Simulation summary

When an O atom (bonded to 1 In, 2 Ga and 1 Zn at 1.90 to 2.24 Å) in low-density non-crystalline InGaZnO₄ (mass density 5.53 g/cm³) (quenched sample no. 1, free of defects) is calculated with LAK on r2SCAN geometries (remark: such values missed their lab check; a learned potential made the glass), the electric quadrupole coupling constant C_Q of the O-17 nucleus is 2.16 MHz.

We ran LAK on r2SCAN geometries on an O atom (bonded to 1 In, 1 Ga and 1 Zn; 3.29 Å from the defect) at an O vacancy (charge +2; the missing O was bonded to 1 Ga and 2 Zn; nearest metals Zn at 1.9 Å, Zn at 2.1 Å, Ga at 2.6 Å, Ga at 3.1 Å and Zn at 3.2 Å) in amorphous InGaZnO_x (In/Ga/Zn molar ratio 1/1/2) (remark: such values missed their lab check; a learned potential made the glass) and found that its electric quadrupole coupling constant C_Q of the O-17 nucleus is 5.66 MHz.

When an O atom (bonded to 4 In; 3.27 Å from the defect) at an O vacancy (charge 0; the missing O was bonded to 3 In and 1 Zn; nearest metals Zn at 1.5 Å, In at 2.0 Å, In at 2.4 Å, In at 2.7 Å and In at 3.4 Å) in amorphous InGaZnO_x (In/Ga/Zn molar ratio 3/1/2) is calculated with HSE06 on r2SCAN geometries (remark: such values missed their lab check; a learned potential made the glass; includes a lasting rearrangement of the glass), the electric quadrupole coupling constant C_Q of the O-17 nucleus is -1.68 MHz.

When an O atom (bonded to 2 In, 1 Ga and 1 Zn; 3.94 Å from the defect) at an O vacancy holding one H (charge +1; as H on metal; the missing O was bonded to 3 In; nearest metals In at 2.1 Å, In at 2.1 Å, In at 2.1 Å, Ga at 3.5 Å and In at 3.8 Å) in amorphous InGaZnO_x (In/Ga/Zn molar ratio 3/1/1) is calculated with r2SCAN meta-GGA (remark: such values missed their lab check; a learned potential made the glass), the electric quadrupole coupling constant C_Q of the O-17 nucleus is -2.65 MHz and the η (EFG) is 0.71.